DFT results

Formula, System, Theory, Remark, ¹¹⁵In C_Q [MHz], Electric-field-gradient (EFG) asymmetry η
a-InGaZnO4 (cooling rate 3 K/ps), "In atom (bonded to 5 O; to 4 O without the defect; 2.88 Å from the defect) at interstitial H (charge -1; as H on metal; nearest metals In at 1.8 Å, Ga at 2.7 Å, Zn at 2.9 Å, Ga at 2.9 Å and In at 2.9 Å)", r²SCAN, "such values missed their lab check, which had only other elements; a learned potential made the glass; usually not the lowest form at this charge; includes a lasting rearrangement of the glass", -324, 0.79